{"compound": "4H-silicon carbide", "system": "O_i-Sc_Si associate, most stable configuration of each charge state", "method": "HSE06", "remark": "not checked against measurements", "hydrostatic strain-induced shift in formation energy for charge state q = 0 at ΔV/V = -1.5% [meV]": 410, "hydrostatic strain-induced shift in formation energy for charge state q = 0 at ΔV/V = +1.5% [meV]": -400, "change in defect formation energy at -2% biaxial strain in the (001) plane for charge state 0 [meV]": 1383, "change in defect formation energy at +2% biaxial strain in the (001) plane for charge state 0 [meV]": -1344, "ΔE_form (-1% strain, uniaxial stress ∥ [100], q = 0, most stable orientation) [meV]": 157, "ΔE_form (+1% strain, uniaxial stress ∥ [100], q = 0, most stable orientation) [meV]": -327}
{"compound": "clean Mo(110) surface", "system": "band of the rock of CH3 bonded to Ga and Mo (the higher in wavenumber of 2 such; one mode per cell) at the reacting site after the step GaMe3 → GaMe2* + Me*, supercell cross-section 1.1 nm²", "method": "PBEsol", "remark": "not checked against measurements; the product may have lower forms", "absolute IR intensity A per cell (E-field perpendicular to the surface) [km/mol]": 0.0}
{"compound": "Si2Cl6* → SiCl2SiCl3* + Cl* on Co/Si-terminated CoSi(100) with 6.8 Cl per nm² already adsorbed", "system": "cell cross-section 1.17 nm^2", "method": "RPBE//rev-vdW-DF2", "transition-state level on the energy profile, with the gas-phase reactant as zero [eV]": 4.37}
{"compound": "monoclinic hafnium oxide", "system": "Nb_Hf-La_Hf associate, charge +1, spin 1/2, about C1 symmetry, nucleus: Hf with 7 O at 2.02 to 2.50 Å, 2.5 Å from the atom with the most spin", "method": "r²SCAN on HSE06 geometries", "Voronoi spin population of the atom [electrons]": -0.012}
{"compound": "amorphous gallium zinc oxide with an atomic Ga:Zn ratio of 1:1", "system": "H atom (neighbours Ga at 1.63 Å (which has 3 O), Ga at 2.03 Å (3 O); nearest O at 2.85 and 2.93 Å) at an O vacancy holding one H (charge 0; as H on metal; the missing O was bonded to 3 Ga; nearest metals Ga at 1.9 Å, Ga at 2.0 Å, Ga at 2.4 Å, Zn at 2.9 Å and Zn at 3.4 Å)", "method": "LAK on r²SCAN geometries", "remark": "a learned potential made the glass; it may ionize in a larger cell; this form is never the stable one in HSE06", "s contribution to the local spin moment in the PAW sphere [electrons]": -0.014}
{"compound": "non-crystalline In–Ga–Zn oxide with [In]:[Ga]:[Zn] = 2:1:2", "system": "Zn atom (neighbours O at 1.87, 1.95, 1.98 and 1.99 Å; nearest metal Zn at 2.59 Å; 2.16 Å from the defect) at an O vacancy with one H 3.8 Å away (charge 0; as H on metal; the missing O was bonded to 2 In and 1 Zn; the metals nearest to the vacant site are Zn at 1.6 Å, Ga at 1.8 Å, Zn at 2.2 Å, Zn at 3.1 Å and In at 3.1 Å)", "method": "r2SCAN", "remark": "a learned potential made the glass; this form is never the stable one in HSE06", "s contribution to the local spin moment in the PAW sphere [electrons]": -0.003, "p-electron spin moment of the atom within its PAW sphere [electrons]": -0.003, "d-projected spin population within the atomic PAW sphere [electrons]": 0.003}
{"compound": "(101) surface of α-cristobalite SiO2 with a single-silanol density of 4.9 nm⁻²", "system": "O atom (in C4H13N2OSi; bonded to H and Si; accepting an H bond from O, donating an H bond to O) of the adsorbed product of the step O-SiH(NMe2)2* + H2O2 → O-Si(NMe2)2(OH)* + H2O (earlier: SiH(NMe2)3 binds at O-H and loses NMe2 as HNMe2), adsorption density 0.61 nm⁻²", "method": "r²SCAN ΔSCF on r²SCAN+rVV10 geometries", "remark": "its lab check passed, but had no case like this; the product may have lower forms", "EB(O 1s) (adsorbate-free surface E_vac = 0, calibrated to one experimental line) [eV]": 538.54, "ΔEB(O 1s) relative to the substrate line [eV]": 0.56, "initial-state component of the O 1s binding energy shift with respect to the substrate line [eV]": 0.26, "final-state term of ΔEB(O 1s) relative to the substrate peak [eV]": 0.30}
{"compound": "MoBr4 on the Si-terminated tetragonal MoSi2(112) surface at an initial Mo coverage of 19.4 atoms/nm²", "system": "cell cross-section 1.24 nm^2", "method": "rev-vdW-DF2", "remark": "a bond is so stretched that an adsorbate may be little more than its pieces; an adsorbed state may be short-lived; it may split as it lands", "shortest Mo-Mo bond length at the adsorbate/surface interface [Å]": 2.34, "shortest interfacial Br–Mo bond, adsorbate Br to surface Mo [Å]": 2.51, "r_max(Mo–Br), adsorbate-internal bonds [Å]": 2.92}
{"compound": "amorphous gallium zinc oxide with an atomic Ga:Zn ratio of 1:5", "system": "O atom (bonded to 4 Zn; 3.74 Å from the defect) (the higher in coupling of 2 such) at an O vacancy (charge 0; the missing O was bonded to 4 Zn; nearest metals Zn at 1.5 Å, Zn at 1.5 Å, Zn at 1.9 Å, Zn at 2.4 Å and Zn at 3.4 Å)", "method": "r2SCAN", "remark": "such values missed their lab check; a learned potential made the glass; the sign means little, as η is near 1", "¹⁷O quadrupolar coupling constant C_Q [MHz]": 0.78, "EFG asymmetry parameter η": 0.95}
{"compound": "clean (10-10) surface of AlN", "system": "N atom (in C9H24HfN3; bonded to 2 C and Hf) of reacted Hf(NEtMe)4 (split into C9H24HfN3 (on Al and N) and C3H8N (on Al)), adsorption density 0.59 nm⁻²", "method": "r²SCAN+rVV10", "remark": "other products may be lower", "distance from N to its nearest bonded C neighbour [Å]": 1.45, "longest N–C bond length [Å]": 1.46, "internuclear distance of the nitrogen-hafnium bond [Å]": 2.07, "height z (z = 0 at the top heavy atom of the adsorbate-free surface) [Å]": 3.8}
{"compound": "clean Cu(111) surface", "system": "C atom (bonded to 2 H, O and C; one of 3 alike) of intact adsorbed (3-aminopropyl)triethoxysilane, adsorption density 0.67 nm⁻²", "method": "RPBE ΔSCF on r²SCAN+rVV10 geometries", "remark": "its lab check passed, but had no case like this", "EB(C 1s) (EF = 0, calibrated to one experimental line) [eV]": 286.18}
{"compound": "non-crystalline In–Ga–Zn oxide with [In]:[Ga]:[Zn] = 1:4:1", "system": "Ga atom (neighbours O at 1.83, 1.85 and 1.86 Å; H at 1.71 Å; nearest metal In at 3.04 Å; 1.71 Å from the defect) at an O vacancy holding one H (charge +1; as H on metal; the missing O was bonded to 2 Ga and 1 Zn; nearest metals Ga at 1.9 Å, Ga at 1.9 Å, Zn at 2.3 Å, Zn at 3.6 Å and Zn at 3.7 Å)", "method": "LAK ΔSCF on r²SCAN geometries", "remark": "not checked against measurements; a learned potential made the glass; without the cell's charged background, about 0.2 eV higher per unit of positive charge", "Ga 2p XPS binding energy shift vs. the mean over Ga atoms in the defect-free film [eV]": 0.55}
{"compound": "HfZrO4", "space_group": "Pc", "system": "Sr on Hf's site, polar orthorhombic phase, Hf and Zr in alternate (001) planes, charge -1, spin 1/2, about C1 symmetry, nucleus: Hf with 7 O at 2.03 to 2.26 Å, 2.08 Å from the atom with the most spin", "method": "HSE06", "remark": "this charge is never the stable one; the isotropic part lacks core polarization", "smallest-magnitude principal value of the ¹⁷⁷Hf hyperfine tensor [MHz]": -24.1, "intermediate-magnitude principal value of the ¹⁷⁷Hf hyperfine tensor [MHz]": -25.7, "principal component of A(¹⁷⁷Hf) with the largest absolute value [MHz]": -27.4}
{"compound": "amorphous indium zinc oxide with an atomic In:Zn ratio of 1:3", "system": "O atom (bonded to 1 In and 3 Zn; 2.67 Å from the defect) at an O vacancy holding one H (charge -1; as H on metal; the missing O was bonded to 1 In and 3 Zn; nearest metals Zn at 1.9 Å, Zn at 2.0 Å, Zn at 2.1 Å, In at 2.2 Å and Zn at 3.1 Å)", "method": "r2SCAN", "remark": "not checked against measurements; a learned potential made the glass; it may ionize in a larger cell; metals trap two of the electrons, and in HSE06 such forms are almost never as stable as charge +1; without the cell's charged background, about 0.2 eV higher per unit of positive charge; with the core hole its sign may differ", "initial-state contribution to the O 1s binding energy shift from the average over O atoms in the defect-free film [eV]": -0.14, "O 1s binding energy shift without final-state effects, relative to the same atom in the absence of the defect [eV]": -0.15}
{"compound": "the reaction O3* → O2* + O* on Rh(211) precovered with 1.7 (Cp) per nm²", "system": "1.78 nm² cell", "method": "rev-vdW-DF2", "remark": "this method missed its lab check on clean surfaces' barriers; the search may have missed a lower arrangement of the layer; no saddle was found on the path", "top of the proposed energy profile, with the gas-phase reactant as the zero of energy [eV]": -3.25}
{"compound": "a shorted capacitor of polar (Pca21) HfO2 (001) between N-ended NbN(111) electrodes", "system": "8 cation planes thick, rock-salt NbN strained to fit the film, abrupt single-domain model, polarization counted from cubic fluorite", "method": "PBEsol with a finer k-mesh on r²SCAN+rVV10 geometries", "remark": "the same calculation in HSE06 missed its lab check; an electrode reconstructed", "hole Schottky barrier height with polarization pointing toward the interface [eV]": 0.54}
{"compound": "w-Al0.67Sc0.33N(0001) capacitor (Pt(111) electrodes, shorted, V = 0)", "system": "8 cation planes thick, ordered alloy with zigzag chains of the rarer cation, fcc Pt strained to fit the film, abrupt single-domain model, polarized from bottom to top, with one added N atom in the layer of cation plane 5 from the bottom, one per 55 Å², neutral cell, planes counted from the interface that the polarization points away from", "method": "r²SCAN+rVV10", "remark": "not checked against measurements", "layer-resolved defect-induced band shift vs. EF (cation layer 1) [eV]": 0.10, "layer-resolved defect-induced band shift vs. EF (cation layer 2) [eV]": 0.23, "layer-resolved defect-induced band shift vs. EF (cation layer 3) [eV]": 0.35, "layer-resolved defect-induced band shift vs. EF (cation layer 4) [eV]": 0.37, "layer-resolved defect-induced band shift vs. EF (cation layer 5) [eV]": 0.40, "layer-resolved defect-induced band shift vs. EF (cation layer 6) [eV]": 0.20}
{"compound": "2H-WS2", "space_group": "P63/mmc", "system": "interstitial H, net spin 0 μB at charge +1 and 1 μB at charge 0, in a metastable form at charge +1", "method": "HISS + one-dimensional multiphonon theory with HSE06 coupling", "remark": "one vibration describes it poorly; from an extrapolated curve; near or past the s-wave limit, so it only shows fast capture; such values missed their lab check badly, and real capture can be far faster", "electron capture cross section by direct multiphonon emission at 300 K for the defect in charge state +1 [cm²]": 2.7e-13}
{"compound": "otherwise hydrogen-saturated 2×1 silicon (001) surface", "system": "band of the umbrella of SiH3 bonded to Si (one mode per cell) at the reacting site after the step SiH3Cl(g) → SiH3* + Cl* (at the two atoms of one dimer (bare Si and bare Si)), supercell cross-section 2.4 nm²", "method": "r²SCAN+rVV10", "remark": "not checked against measurements; the product may have lower forms", "absolute IR intensity A per cell (E-field perpendicular to the surface) [km/mol]": 120}
{"compound": "gaseous PI3", "system": "name: phosphorus triiodide", "method": "binary-encounter-Bethe (BEB) theory on G0W0 levels//ωB97X-D3(BJ)", "remark": "not checked against measurements", "total electron-impact ionization cross section Q_ion(10 eV) [Å²]": 0.414, "total electron-impact ionization cross section Q_ion(12 eV) [Å²]": 2.68, "total electron-impact ionization cross section Q_ion(15 eV) [Å²]": 6.74, "total electron-impact ionization cross section Q_ion(20 eV) [Å²]": 12.0, "total electron-impact ionization cross section Q_ion(30 eV) [Å²]": 17.8, "total electron-impact ionization cross section Q_ion(50 eV) [Å²]": 20.6}
{"compound": "A-lanthanum oxide", "system": "V_O-Al_La associate, S = 1/2 center of charge +1 and roughly Cs symmetry, on the O site coordinated by 6 La at 2.73 Å on average", "method": "DD-PBE0 on HSE06 geometries", "total aluminum spin population [electrons]": 0.01, "total lanthanum spin population [electrons]": 0.70, "total oxygen spin population [electrons]": 0.29}
{"compound": "alpha-alumina", "system": "Si_Al-Hf_Al associate, charge -1, spin 1/2, about C3 symmetry, nucleus: Al with 6 O at 1.85 to 1.98 Å, 4.69 Å from the atom with the most spin, mean of 3 alike", "method": "DD-PBE0 on HSE06 geometries", "remark": "this charge is never the stable one; the isotropic part lacks core polarization", "isotropic component of the aluminum-27 hyperfine interaction [MHz]": 6.94, "²⁷Al anisotropic hyperfine constant b (A∥ = a + 2b) [MHz]": 0.46}
{"compound": "amorphous indium zinc oxide with an atomic In:Zn ratio of 1:2", "system": "O atom (bonded to 2 In and 2 Zn; 1.56 Å from the defect) at an O vacancy (charge +2; the missing O was bonded to 2 In and 2 Zn; nearest metals Zn at 2.1 Å, Zn at 2.3 Å, In at 2.4 Å, In at 2.4 Å and Zn at 2.8 Å)", "method": "HSE06 on r²SCAN geometries", "remark": "such values missed their lab check; a learned potential made the glass; includes a lasting rearrangement of the glass", "¹⁷O quadrupolar coupling constant C_Q [MHz]": 1.71}
{"compound": "cubic scandium oxide", "system": "Nb_Sc, 8a site, CN = 6 (O), d_avg = 2.12 Å", "method": "HSE06", "highest stable defect charge state [e]": 2}